DFT results

Calculations on tetragonal Hf2Ti4ZnAl (space group No. 139) with r2SCAN meta-GGA yield an enthalpy of formation of -0.2 eV atom⁻¹.

Calculations on monoclinic Cs2Cu2PdO4 (space group No. 11) with r2SCAN meta-GGA yield an enthalpy of formation of -1.0 eV atom⁻¹.